ordered Cd0.2Zn0.8S0.6Te0.4(0 1 0) in Imm2, no. 44, 4.1-Å-thick slab
functional: r2SCAN+D3(BJ)
remark: doubtful: it includes the strain energy of another functional's geometry
surface energy γ: 0.4 J/m2

CdCN2(11-20) in R-3m, no. 166, 5.3-Å-thick slab
functional: r2SCAN+D3(BJ)
surface energy γ: 0.7 J/m2

Mo5Pt4 in I4/mmm, (110) surface, 5.9 Å film
functional: HISS
remark: doubtful: it includes the strain energy of another functional's geometry
surface energy γ: 2.3 J/m2

AlPt2Ba2(11-20) in R-3m, no. 166, 6.5-Å-thick slab
functional: GGA-PBEsol
surface energy γ: 0.7 J/m2

Co3W(1 0 0) in I4/mmm, no. 139, 8.9-Å-thick slab
functional: optPBE-vdW
remark: doubtful: it includes the strain energy of another functional's geometry
surface energy γ: 3.2 J/m2

ordered Mg0.5Zn0.5S0.5Se0.5(10-10) in P6_3mc, no. 186, 3.5-Å-thick slab
functional: r2SCAN meta-GGA
surface energy γ: 0.4 J/m2

CdMg2S3(0 1 0) in Fdd2, no. 43, 18.1-Å-thick slab
functional: r2SCAN meta-GGA
surface energy γ: 0.6 J/m2

CSi7(1 0 0) in C2/m, no. 12, 3.7-Å-thick slab
functional: r2SCAN meta-GGA
surface energy γ: 0.5 J/m2

CoPuC2(0 1 0) in Amm2, no. 38, 11.2-Å-thick slab
functional: rVV10
remark: doubtful
surface energy γ: 2.3 J/m2

Rh4Sc4Y5(1 0 1) in I4/m, no. 87, 7.8-Å-thick slab
functional: GGA-PBEsol
surface energy γ: 1.1 J/m2

La4SSe5 in Immm, (100) surface, 4.3 Å film
functional: r2SCAN meta-GGA
surface energy γ: 0.6 J/m2

Zn5Pd4Hf(1 1 0) in P4/mmm, no. 123, 6.5-Å-thick slab
functional: HISS
remark: doubtful: it includes the strain energy of another functional's geometry
surface energy γ: 1.4 J/m2

rhombohedral BiBaO3(10-10), 7.1-Å-thick slab
functional: r2SCAN+SOC
remark: doubtful: it includes the strain energy of another functional's geometry
surface energy γ: 0.7 J/m2

NiAuIn4 in P4/mmm, (101) surface, 14.6 Å film
functional: GGA-PBEsol
surface energy γ: 0.8 J/m2

YFeF6 in Fm-3m, (001) surface, 12.3 Å film
functional: GGA-PBEsol
surface energy γ: 0.6 J/m2

Al4GaFe7(10-10) in P-3m1, no. 164, 3.5-Å-thick slab
functional: r2SCAN meta-GGA
remark: doubtful: it includes the strain energy of another functional's geometry
surface energy γ: 2.2 J/m2

SnAg2Ba2(0 1 0) in C2/c, no. 15, 9.4-Å-thick slab
functional: r2SCAN+D3(BJ)
remark: doubtful: it includes the strain energy of another functional's geometry
surface energy γ: 0.8 J/m2

In3Zn2(1 0 1) in P4/mbm, no. 127, 12.6-Å-thick slab
functional: HSE06 hybrid DFT
remark: doubtful: it includes the strain energy of another functional's geometry
surface energy γ: 0.5 J/m2

GaHg2CsSe4(0 0 1) in I222, no. 23, 9.1-Å-thick slab
functional: PET-OMat-S (machine-learned potential)
surface energy γ: 0.1 J/m2

ZnMg5(11-20) in P-6m2, no. 187, 9.4-Å-thick slab
functional: r2SCAN+D3(BJ)
remark: doubtful: it includes the strain energy of another functional's geometry
surface energy γ: 0.9 J/m2

ordered In0.2Ga0.8As0.4Sb0.6(1 0 0) in I-4m2, no. 119, 4.3-Å-thick slab
functional: HISS
remark: doubtful: it includes the strain energy of another functional's geometry
surface energy γ: 0.5 J/m2

Mo8W(1 0 1) in I4/mmm, no. 139, 8.9-Å-thick slab
functional: HISS
remark: doubtful: it includes the strain energy of another functional's geometry
surface energy γ: 3.9 J/m2

AuIrTi(1 0 0) in C2/m, no. 12, 8.7-Å-thick slab
functional: optB88-vdW
remark: doubtful: it includes the strain energy of another functional's geometry
surface energy γ: 2.1 J/m2

CaSbF6(10-10) in R-3, no. 148, 8.7-Å-thick slab
functional: DFT-LDA
remark: doubtful: it includes the strain energy of another functional's geometry
surface energy γ: 0.4 J/m2

Rh2PtIn in I4/mmm, (100) surface, 4.0 Å film
functional: PET-OMAD-S (machine-learned potential)
surface energy γ: 1.7 J/m2

La2Al2Se in R-3m, (10-11) surface, 14.9 Å film
functional: r2SCAN+D4
remark: doubtful: it includes the strain energy of another functional's geometry
surface energy γ: 1.3 J/m2

Fe2Mg(10-10) in P6_3/mmc, no. 194, 4.1-Å-thick slab
functional: WC
remark: doubtful: it includes the strain energy of another functional's geometry
surface energy γ: 1.7 J/m2

AuV(0 1 0) in P2_1/m, no. 11, 6.9-Å-thick slab
functional: GGA-PBEsol
surface energy γ: 1.7 J/m2

GaBP2(11-20) in P3m1, no. 156, 5.2-Å-thick slab
functional: r2SCAN meta-GGA
surface energy γ: 0.7 J/m2

Mg2GaAl2 in P2/m, (100) surface, 13.0 Å film
functional: PET-MAD-S 1.6 (machine-learned potential)
remark: doubtful
surface energy γ: 0.8 J/m2

ordered Cs0.2Rb0.8Br(1 0 0) in I4/mmm, no. 139, 9.8-Å-thick slab
functional: PET-OMAD-S (machine-learned potential)
surface energy γ: 0.2 J/m2

Nb(10-10) in P6_3/mmc, no. 194, 4.7-Å-thick slab
functional: EAM (force field)
surface energy γ: 1.6 J/m2
lab value: Nb (Im-3m): mean surface energy = 2.1 J/m² (high temperature, near melting point)